Within TPSS, rhombohedral MgCuSnGeO6 in R3 is found to have a net magnetic moment μ of 0.10 μ_B/atom.
orthorhombic ZrTaSi4 in F222 (+1% uniaxial strain along [001]) was studied in DFT (PBEsol), where its maximum distance from Zr to its first-shell neighbors equals 3.293 Å and its mean transverse normal strain equals -0.206 %.